formula & symmetry & functional & largest spin moment on one atom [μB] \\
\hline
CdMnSe₂ & Cm & DFT (PBEsol) & 4.141 \\